DFT results

Compound	Case	Theory	Remark	Result
anatase TiO2 supercell of 16 formula units with 1 Ti replaced by Lu and 1 H added interstitially	most stable arrangement identified, cell fully relaxed at 0 GPa	LDA	the same calculation in r2SCAN+rVV10 missed its lab check; the rutile cell can't hold a distortion that may lower it; these methods wrongly put other TiO2 phases below rutile	E_rel (rutile reference) -22.3 meV per formula unit
Al(CH3CH(CH2)CH3)3F* + IrF5* → Al(CH3CH(CH2)CH3)2F* + Ir(CH3CH(CH2)CH3)F5* on the Al/Ir-terminated IrAl(110) surface	-	RPBE//rev-vdW-DF2	a bond is so stretched that an adsorbate may be little more than its pieces; the barrier may be far too high, as the path may not begin at the reactant's lowest pose; the path may not begin at the reactant's pose; only an estimate, as no saddle converged	energy barrier measured from the isolated adsorbed reactants 1.29 eV
a-GaZnO (Ga:Zn = 1:1)	O atom (bonded to 1 Ga and 2 Zn; 3.99 Å from the defect) at an O vacancy holding one H (charge +1; as H on metal; the missing O was bonded to 2 Ga and 1 Zn; nearest metals Ga at 1.8 Å, Ga at 1.9 Å, Zn at 2.6 Å, Zn at 2.9 Å and Ga at 3.3 Å)	HSE06 on r2SCAN geometries	such values missed their lab check; a learned potential made the glass	C_Q (e²qQ/h) of ¹⁷O 5.29 MHz
amorphous 1:4:1 indium-gallium-zinc oxide	O atom (bonded to 3 Ga; 3.02 Å from the defect) at an O vacancy holding two H (charge 0; as two H on metals; the missing O was bonded to 1 In, 1 Ga and 1 Zn; nearest metals Ga at 1.7 Å, Zn at 2.1 Å, In at 2.3 Å, Ga at 3.3 Å and Ga at 3.7 Å)	LAK on r2SCAN geometries	such values missed their lab check; a learned potential made the glass	C_Q (e²qQ/h) of ¹⁷O 4.53 MHz
vapor-phase conversion of Al(C2H5)3 to Al(CH3C(O)O)(C2H5)2 by protonolysis with CH3C(O)OH (byproduct C2H6)	-	ωB97X-D3(BJ)	-	first reactant's reacting Al–C bond length 1.96 angstrom; Al–C Mayer bond order in the first reactant (reacting bond) 1.03; Hirshfeld charge of Al in the first reactant 0.57 e; R_H–O (reacting bond in reactant 2) 0.97 angstrom; H-O Mayer BO (reacting bond, reactant 2) 0.95
a-InGaO (In:Ga = 1:5)	O atom (neighbours Ga at 1.82 Å (which has 4 O), Ga at 1.85 Å (3 O), In at 2.35 Å (5 O); 3.48 Å from the defect) at an O vacancy with one H 3.1 Å away (charge 0; as a hydroxyl; the missing O was bonded to 1 In and 2 Ga; the metals nearest to the vacant site are Ga at 1.5 Å, Ga at 1.5 Å, Ga at 3.0 Å, In at 3.0 Å and In at 3.4 Å)	r2SCAN	not checked against measurements; a learned potential made the glass; this form is never the stable one in HSE06	contact hyperfine parameter for O-17 -54.2 MHz; smallest-magnitude ¹⁷O A-tensor principal component -42.2 MHz; oxygen-17 principal hyperfine parameter A of intermediate magnitude -43.1 MHz; ¹⁷O hyperfine principal value (largest in magnitude) -77.1 MHz
amorphous 3:1:1 indium-gallium-zinc oxide	O atom (bonded to 3 In and 1 Zn; 2.70 Å from the defect) at an O vacancy holding one H (charge -1; as H on metal; the missing O was bonded to 4 In; nearest metals In at 2.1 Å, In at 2.1 Å, In at 2.5 Å, In at 2.6 Å and In at 2.8 Å)	LAK on r2SCAN geometries	such values missed their lab check; a learned potential made the glass; it may ionize in a larger cell; metals trap two of the electrons, and in HSE06 such forms are almost never as stable as charge +1	C_Q (e²qQ/h) of ¹⁷O 2.20 MHz
clean W(110)	surface W atom (bonded to H and 10 W, and to C of the adsorbate; level with the adsorbate-free surface's top heavy atom; one of 4 alike) beside the adsorbed product of the step ZnEt* → Zn* + Et* (earlier: ZnEt2 dissociates at its bond to Et), adsorbate coverage of 0.88 per nm²	r2SCAN+rVV10	the product may have lower forms	interatomic distance between bonded W and H atoms 2.15 angstrom; smallest bond length d(W–W) 2.68 angstrom; max. W-W bond distance 3.17 angstrom; interatomic distance of the W-C bond (substrate to adsorbate) 2.45 angstrom
AlN(10-10) fully covered with Al–OH and N–H groups (one adsorbate per top-layer Al or N)	band of the O-H stretch of OH bonded to Al (one mode per cell) at the reacting site after the step O-H* + HfCl4 → O-HfCl3* + HCl, 0.9 nm² surface cell	PBEsol	not checked against measurements; the product may have lower forms; rough, from few k-points	integrated IR absorption intensity per cell, summed over both in-plane polarisations 70 km/mol
rutile TiO2	nearest-neighbor F_O–Al_Ti pair, charge -1, spin 1/2, about C1 symmetry, nucleus: Al with 5 O at 1.87 to 1.95 Å and 1 F at 1.91 Å, part of the defect, 3.48 Å from the atom with the most spin	DD-PBE0 on HSE06 geometries	-	aluminum-27 nuclear quadrupole coupling eQV_zz/h -4.77 MHz; net unpaired spin inside the atomic Voronoi polyhedron 0.000 electrons
solid Fe(C15H19O)(C5H5) (C15H19O has SMILES c1c[cH-]c(OC2C3CC4CC(C3)CC2C4)c1)	P21/c phase, molecular solid, 4 formula units in each primitive cell	r2SCAN+rVV10//rev-vdW-DF2	the same calculation in rev-vdW-DF2 missed its lab check on differences between like compounds	static-lattice sublimation energy 138.5 kJ mol⁻¹; latent heat of sublimation at 298 K, estimated by subtracting 2RT from the static energy 133.5 kJ mol⁻¹
a Si dangling bond (backed by two Si and one O) with added H near the interface of SiO2 on Si(001) under 1.5% biaxial tension	0.8 Å into the Si from interface 2	r2SCAN	one site in one model; a lower structure may be missing; the same calculation in HSE06 missed its lab check	E_bind (E_F at Si VBM, relative to interstitial H at 8.2 Å depth in Si, positive = bound) 1.96 eV; E_b (relative to H_i at 8.2 Å depth in Si, E_F = E_V + E_g/2 of Si, positive if bound) 2.39 eV; binding energy E_b vs. H_i located 8.2 Å into the Si (E_F at the Si CBM, positive = bound) 2.55 eV
GaF3(01-12) at its fivefold site	reaction Ga* + 3 F* + pyridine(g) → Ga vacancy + GaF3(py)(g) (py = pyridine) at a top Ga atom (originally bonded to 5 F), 2.01 nm² cell	rev-vdW-DF2//r2SCAN+rVV10	not checked against measurements	net reaction energy per atom removed 2.06 eV
single tantalum adatom on titanium (0001) subjected to 3% in-plane biaxial compression	-	PBEsol	the same calculation in r2SCAN+rVV10 missed its lab check on metal adatoms; the program warned about an electronic state; the clean slab's structure differs between functionals	adatom binding energy relative to the free atom (negative = bound) -7.171 eV
an extra C atom in amorphous W36Si14N50	mean over cells, at the most stable site	r2SCAN	a most stable site has a host atom moved to another place, and a lower one may have been missed; a learned potential made the glass	closest host-atom distance from C 1.84 angstrom; CN of C 5
amorphous 1:1:4 indium-gallium-zinc oxide	O atom (neighbours Zn at 1.97 Å (which has 3 O), Ga at 1.97 Å (5 O), Zn at 2.03 Å (4 O), In at 2.19 Å (6 O); 2.66 Å from the defect) at an O vacancy with one H 3.4 Å away (charge -1; as H on metal; the missing O was bonded to 1 Ga and 2 Zn; the metals nearest to the vacant site are Zn at 1.6 Å, Zn at 1.7 Å, Zn at 2.1 Å, Zn at 2.2 Å and Zn at 3.3 Å)	LAK on r2SCAN geometries	such values missed their lab check; a learned potential made the glass; it may ionize in a larger cell; metals trap two of the electrons, and in HSE06 such forms are almost never as stable as charge +1; includes a lasting rearrangement of the glass	C_Q (e²qQ/h) of ¹⁷O -2.39 MHz; EFG asymmetry parameter η 0.43